{"compound": "hydroxylated (-111) surface of monoclinic ZrO2 with 4.5 bridging OH groups per nm²", "system": "N atom (in C16H41HfN4; bonded to H, 2 C and Hf; donating an H bond to O) of reacted Hf(NEt2)4 (turned into C16H41HfN4 (with H from the slab, on O)), 0.56 nm⁻² coverage", "method": "PBEsol ΔSCF on r2SCAN+rVV10 geometries", "remark": "not checked against measurements; other products may be lower", "core-level N 1s binding-energy shift (relative to N bonded to 2 C and Hf in gaseous Hf(NEt2)4) [eV]": 1.34}
{"compound": "bare TiN(100) surface", "system": "N atom (in C2H6N; bonded to 2 C, and to Ti of the surface) of the adsorbed product of the step W(NtBu)2(NMe2)2 → W(NtBu)2(NMe2)* + NMe2*, 0.86 nm⁻² coverage", "method": "r2SCAN ΔSCF on r2SCAN+rVV10 geometries", "remark": "not checked against measurements; the product may have lower forms", "core-level N 1s binding-energy shift (relative to N bonded to 2 C and W in gaseous W(NtBu)2(NMe2)2, after adding the adsorbate-free surface's work function) [eV]": -2.76, "initial-state part of the N 1s shift (relative to N bonded to 2 C and W in gaseous W(NtBu)2(NMe2)2, after adding the adsorbate-free surface's work function) [eV]": -0.92, "final-state (screening) part of the N 1s shift (relative to N bonded to 2 C and W in gaseous W(NtBu)2(NMe2)2, after adding the adsorbate-free surface's work function) [eV]": -1.84}
{"compound": "(101) surface of α-cristobalite SiO2 with a single-silanol density of 4.9 nm⁻²", "system": "N atom (in C2H9N2Si; bonded to 2 C and Si; accepting an H bond from O) of the adsorbed product of the step O-SiH(NMe2)2* + NH3 → O-SiH(NH2)(NMe2)* + HNMe2 (earlier: SiH(NMe2)3 binds at O-H and loses NMe2 as HNMe2), 0.61 nm⁻² coverage", "method": "HSE06 ΔSCF on r2SCAN+rVV10 geometries", "remark": "not checked against measurements; the product may have lower forms", "core-level N 1s binding-energy shift (relative to N bonded to 2 C and Si in gaseous SiH(NMe2)3) [eV]": 0.64}
{"compound": "Si3N4 on polar-face GaN", "system": "N atom (bonded to 1 N at 1.61 Å and 3 Si at 1.74 to 1.99 Å; 1.6 Å from the defect's centre; 4.7 Å into the amorphous Si3N4 from the interface at the Ga face (0001) of GaN) at an N dangling bond (backed by two Si) (charge +1; 3.6 Å into the amorphous Si3N4 from the interface at the Ga face (0001) of GaN) in a stack", "method": "r2SCAN ΔSCF on HSE06 geometries", "remark": "atoms' shifts narrowly missed their lab check; one small model of the interface", "core-level N 1s binding-energy shift (relative to the same atom without the defect) [eV]": 2.69}